crystal	symmetry	case	theory	remark	result
ordered In0.5Al0.5Bi	No. 47	-	DFT (PBE)	-	unit-cell edge length a 3.388 Å; unit-cell edge length b 5.465 Å; unit-cell parameter c 6.171 Å; crystal density 8.134 g/cc; average nearest-neighbour interatomic distance 3.086 Å; smallest first-neighbour distance of indium 3.086 Å
TiSi	Cmmm	+3% biaxial strain in the (001) plane	DFT (PBE)	-	mean density of states in a window of roughly ±0.2 eV centred on EF 0.628 states/eV per atom; elastic strain energy 14.89 meV/atom; avg. in-plane stress (+ = tension) 5.213 GPa
Al2O3	Pbcn	-	DFT (r2SCAN)	-	mh* (harmonic average over directions) 1.065 m_e
ThBi2	P4/nmm	-	r²SCAN+SOC	doubtful	mean density of states in a window of roughly ±0.2 eV centred on EF 0.407 states/eV per atom